## H monomer on monolayer MoS2
HSE06+D3(BJ)//r2SCAN+rVV10 results
remark: not checked against measurements
E_ads (vs. isolated atom, negative = bound): -0.755 eV

## individual Cu ad-atom on Cu(111) whose topmost layer has one in four atoms replaced by Pb
r2SCAN+rVV10 results
remark: this method missed its lab check on metal adatoms; the added element's arrangement is assumed
E_ads (vs. isolated atom, negative = bound): -3.198 eV

## a single Mo adatom on Mo(110) with Ir in a quarter of its top layer
RPBE results
remark: the same calculation in r2SCAN+rVV10 missed its lab check on metal adatoms; the added element's arrangement is assumed
E_ads (vs. isolated atom, negative = bound): -4.901 eV

## individual Ir adatom on the (111) face of iridium
r2SCAN+rVV10 results
remark: this method missed its lab check on metal adatoms
E_ads (vs. isolated atom, negative = bound): -5.420 eV

## a single Rh adatom on bare TaC(100)
r2SCAN+rVV10 results
remark: this method missed its lab check on metal adatoms
E_ads (vs. isolated atom, negative = bound): -4.727 eV

## single Mo atom adsorbed on the Ru(0001) surface at a biaxial tensile strain of 1.5%
RPBE results
remark: the same calculation in r2SCAN+rVV10 missed its lab check on metal adatoms
E_ads (vs. isolated atom, negative = bound): -4.902 eV

## a single Mo adatom on Rh(111) under 1.5% of biaxial compression
r2SCAN+rVV10 results
remark: this method missed its lab check on metal adatoms; the slab's magnetism may be an artefact
E_ads (vs. isolated atom, negative = bound): -4.389 eV

## single Cu adatom on Ta(110) with Pb in a quarter of its top layer
RPBE results
remark: the same calculation in r2SCAN+rVV10 missed its lab check on metal adatoms; the added element's arrangement is assumed
E_ads (vs. isolated atom, negative = bound): -2.858 eV

## a single Ag adatom on Si(100)-(2×1), with one Cl on each dimer atom
HSE06+D3(BJ)//r2SCAN+rVV10 results
remark: the same calculation in r2SCAN+rVV10 missed its lab check on metal adatoms; may depend on the cell and k-mesh
E_ads (vs. isolated atom, negative = bound): -1.372 eV

## single In adatom on clean TiN(100)
rev-vdW-DF2 results
remark: the same calculation in r2SCAN+rVV10 missed its lab check on metal adatoms; the program warned about an electronic state
E_ads (vs. isolated atom, negative = bound): -1.800 eV

## a single Co adatom on Co(0001) with Mg in a quarter of its top layer
RPBE results
remark: the same calculation in r2SCAN+rVV10 missed its lab check on metal adatoms; the added element's arrangement is assumed
E_ads (vs. isolated atom, negative = bound): -3.787 eV

## O adatom on Pd(111)
r2SCAN+rVV10 results
remark: not checked against measurements; the slab's magnetism may be an artefact
E_ads (vs. isolated atom, negative = bound): -4.280 eV